We ran ωB97M-V without VV10//ωB97X-D3(BJ) on gaseous GeFCl (name: chlorofluorogermylene) (remark: not checked against measurements) and found that its mean electronic polarisability at zero frequency is 6.70 Å^3.
When AlN in the NaCl (B1) structure containing 16.7% chromium on the metal sites (stress-free, Al40Cr8N48 SQS supercell, one configuration) is calculated with r²SCAN+rVV10 (remark: an electronic state is unsure), the average Bader charge per Al atom is 2.54 e, the average Bader charge per Cr atom is 1.63 e and the average Bader charge per N atom is -2.39 e.
We ran r2SCAN meta-GGA on a Hf atom (bonded to 5 O at 1.90 to 2.18 Å; 3.7 Å into the amorphous HfO2 from the electrode's outer plane) in a stack of TiN(001)/a-HfO2/TiN(001) stack (remark: one small model of the interface; the stack has a lower, rebuilt form) and found that its ground-state QTAIM charge of Hf is 2.66 e.
We ran PW6B95-D3(BJ)//ωB97X-D3(BJ) on the gas-phase abstraction Pt(MeCp)(CH3)3 + Cl → Pt(cyclo[C(CH2)CHCHCHCH])(CH3)3 + HCl (remark: the same calculation in ωB97M-V missed its lab check on transition metals' reaction enthalpies) and found that its enthalpy of reaction at 298 K is -51.6 kJ mol⁻¹.
When HfO2:Mg (Pca2₁, 3.12% cation-site substitution, 1.56% of O sites vacant for charge balance) ((111) layer biaxially strained by +3%, one Hf31MgO63 quasirandom cell, no configurational averaging) is calculated with r²SCAN+rVV10 (remark: not checked against measurements), the computed band-gap energy (counting any defect levels) is 4.25 eV.
We ran r²SCAN+rVV10 on polar orthorhombic (Pca21) HfO2 with Gd on 12.5% of the cation sites, Ce on 6.25% of the cation sites and compensating vacancies on 3.12% of the O sites (stress-free, one quasi-random Hf26Gd4Ce2O62 cell, uniform polarization reversal through the tetragonal structure) (remark: not checked against measurements; the polar phase is strongly distorted; the tetragonal structure is distorted; the reversed state isn't stable) and found that its barrier for reaching the tetragonal structure is 14.7 meV per formula unit.
We ran rev-vdW-DF2 on the reaction Mo(OH)* + H* → Mo* + H2O* on Si-terminated hexagonal MoSi2(10-11) (remark: this method puts whole depositions too far uphill) and found that its ΔE of reaction with adsorbates at infinite separation is 1.53 eV.
When slip by 1/6[11-2] on the (111) plane in gallium(III) phosphide (GaP) (F-43m, No. 216) (glide set, 2% biaxial compressive strain in the slip plane) is calculated with r2SCAN meta-GGA, the slip vector magnitude is 2.181 Å.